Computed values

1. cubic Na2WBr6 (space group Fm-3m, No. 225): DFT-PBEsol DOS within ~0.2 eV of E_F 0.907 states/eV per atom
2. C18H14O2S2 (space group P-1), at 4 GPa: r2SCAN+D3(BJ) (remark: doubtful) electron effective mass m* 0.89 m0
3. monoclinic ordered Si0.5Ge0.25Sn0.25 (space group P2/m, No. 10), biaxial ε_∥ = +1%, (010) plane: PET-OMat-S (machine-learned potential) strain energy per atom 2.018 meV/atom, average in-plane stress (tensile positive) 1.278 GPa
4. Pb2CdS2Se (space group C2): DFT-HSE06 energy difference ΔE with respect to the Imm2 ordered configuration 3.059 meV/atom
5. triclinic C2H8ClNOGe (space group P-1, No. 2), pressure: 1.5 GPa: DFT (LDA) reciprocal of the direction-averaged inverse hole effective mass 2.793 m0
6. Cu4I3Cl (space group P-43m), -0.5% biaxial strain in the (001) plane: DFT-PBEsol theoretical bandgap 0.90 eV
7. tetragonal Rb2O8IBr (space group I-4m2, No. 119), pressure: 2.5 GPa: SG4 mean atomic volume 17.8 A^3/atom
8. hexagonal Mg2LaSmCu4 (space group P-6m2, No. 187), uniaxially strained by +0.5% along [0001]: DFT-HSE06 net magnetic moment μ 0.77 μB/atom
9. tetragonal Mn2FeCoC4 (space group I-4, No. 82), uniaxially strained by -1.2% along [001]: DFT-PBEsol net magnetic moment μ 0.12 μB/atom
10. KMnBiCl6 (space group P312), spins ferromagnetic: DFT (LDA) (remark: doubtful: it relaxed to a cell whose proportions differ from the given one's by over 8%) mean atomic volume 27.0 A^3/atom
11. cubic Ta (space group Fd-3m, No. 227): DFT-HSE06 (remark: doubtful: it includes the strain energy of another functional's geometry) energy per atom referenced to the Cccm structure 12.48 meV/atom
12. rock salt SrO (space group Fm-3m, No. 225): DD-r2SCANH theoretical bandgap 5.87 eV [lab value: band gap 5.8 eV]